Simulation summary

## W2RuIr5 (Amm2)
r2SCAN results
unscreened Drude ħω_p: 4.87 eV
minimum Drude plasma frequency over polarization directions: 4.65 eV
fraction of incident sunlight absorbed by an opaque specimen: 40 %
fraction of daylight transmitted by a 10-nm-thick film: 11 %
hyperbolic window width: 0.00 eV
absorptive part ε2 of the interband dielectric function averaged from 800 to 2500 nm: 35

## Cs2PbTa6Cl18 (R-3)
r2SCAN results
K/μ: 1.79
longitudinal sound velocity: 2.69 km s⁻¹
shear wave velocity: 1.52 km s⁻¹
average sound velocity: 1.69 km s⁻¹
Debye temperature θD: 171 K
amorphous limit of the lattice thermal conductivity: 0.37 W m⁻¹ K⁻¹

## Mg4Zn2In5 (P2/m, no. 10)
r2SCAN results
average Bader volume of Mg: 7.2 Å^3
average Bader volume of Zn: 25.2 Å^3
average Bader volume of In: 31.6 Å^3

## Zr2TiNbO (P4/mmm)
r2SCAN results
electric field gradient (EFG) Vzz at zirconium nuclei: 3.25 ×10²¹ V/m²
ηQ(Zr): 0.66
modulus of the zirconium nuclear quadrupole coupling e²Qq/h: 13.8 MHz
highest Zr NQR frequency: 3.88 MHz
electric field gradient (EFG) Vzz at titanium nuclei: -3.32 ×10²¹ V/m²
ηQ(Ti): 0.00

## BaMgS2 (Cmcm, no. 63)
r²SCAN+rVV10 results
electron effective mass for density of states calculations: 0.51 m₀
effective DOS Nc (T = 300 K): 9.2e+18 per cm³
gap to the next-higher conduction band: 1.11 eV
mh*: 0.94 m₀
density-of-states mass md* for holes: 1.8 m₀
valence band effective density of states Nv at 300 K: 5.8e+19 per cm³

## Ca2CuGe3 (Pmm2, no. 25)
r2SCAN results
Ca-3d N(EF) per eV per Ca atom: 0.27
Cu-3d N(EF) per eV per Cu atom: 0.079
Ge-4s N(EF) per eV per Ge atom: 0.028
Ge-4p N(EF) per eV per Ge atom: 0.26

## BaLa5Zn4 (P4/mmm, no. 123)
r2SCAN results
net magnetization: 0.078 T
spin polarisation at the Fermi level: 19 %

## NaLa2GaS5 (Cmc21)
r2SCAN results
minimum Ga–S interatomic distance: 2.28 angstrom
minimum Na–S interatomic distance: 2.70 angstrom
minimum La–S interatomic distance: 2.82 angstrom

## Y3Ni7Si2 (R-3m, no. 166)
r2SCAN results
ε′(633 nm): -6.6
imaginary permittivity ε″ at 633 nm: 20

## RbNbB2O6 (Pmn2_1, no. 31)
r2SCAN results
O 2p PDOS per atom integrated over occupied states: 4.9
oxygen 2p band centre (filled states only, valence band top at zero): -2.56 eV

## YCu6Si2 (P4/mmm, no. 123)
r2SCAN results
average Bader volume of Y: 14.8 Å^3
average Bader volume of Cu: 12.7 Å^3
average Bader volume of Si: 16.7 Å^3

## Li6NpO6 (R-3m, no. 166)
HSE06 results
calculated energy gap: 4.32 eV

## MnRh4Ga5 (P4/mmm)
r2SCAN results
ε′(633 nm): 1.0
imaginary permittivity ε″ at 633 nm: 15

## Ti6In2O (Fm-3m, no. 225)
r2SCAN results
calculated energy gap: 0.16 eV

## ZrAsO4 (Cm)
r2SCAN results
calculated direct band gap deformation potential ∂Eg,dir/∂ln V: -1.61 eV
bulk modulus (K): 63.7 GPa

## LaAl2 (P6/mmm, no. 191)
r2SCAN results
wavelength of the reflectance dip: 650 nm
reflectivity at the bottom of the spectral dip: 46 %